Compound	Space group	Method	Remark	Result	observed
BiNi₂Y₅	I4/mcm	the Boltzmann equation for a metal (on r2SCAN's electron-phonon coupling, with PBEsol's spin-orbit correction)	-	mean free path of electrons at 300 K in r2SCAN, with any correction for spin-orbit coupling 1.4 nm; phonon-limited resistivity at 300 K in r2SCAN, with any correction for spin-orbit coupling 265.82 μΩ cm; resistivity at 300 K of a square wire 8 nm wide in r2SCAN, with any correction for spin-orbit coupling 249.8 μΩ cm; Drude lifetime of the electrons at 300 K 5.95 fs; ratio of the highest to the lowest resistivity by direction in r2SCAN, with any correction for spin-orbit coupling 1.31; phonon-limited resistivity at 300 K along the best direction in r2SCAN, with any correction for spin-orbit coupling 224.36 μΩ cm	-
Mo₆ZrFe₂Cs₂O₂₄	P1̄	r2SCAN+U	-	volume 17.4 Å³/atom	-
TaAgSr₂O₆	P2₁/m	DFT (r2SCAN)	-	computed least direct gap 0.60 eV	-
Y4Zr3O12	P-1	Boltzmann equation in r2SCAN	-	share of the lattice thermal conductivity that is tunnelling between modes at 300 K by the Boltzmann equation in r2SCAN 9.14 %; ratio of the best direction's lattice thermal conductivity to the worst's at 300 K by the Boltzmann equation in r2SCAN 1.37; lattice thermal conductivity in r2SCAN at 300 K in the worst direction 5.38 W/(m K); mean width of the phonons, as a share of their frequency, at 300 K by the Boltzmann equation in r2SCAN 2.10 %; mean lattice thermal conductivity at 300 K by the Boltzmann equation in r2SCAN 6.37 W/(m K)	-
Ho₃S₄(0 1 0)	Cmmm	DFT (r2SCAN)	-	work function 3.52 eV	-
CdBi₂O₄	I4₁/amd	hybrid DFT (HSE06)	without LO-TO splitting	top optical phonon 672 cm-1	-
Au₇Cs₃	Cmmm	DFT (r2SCAN)	-	bulk modulus 51 GPa	-
spinel Sn3N4	Fd-3m	DFT (r2SCAN)	-	density 7.42 g/cm³; energy above competing phases 89 meV/atom; cohesive energy 4.05 eV/atom	density 7.42 g/cm³ (γ, spinel)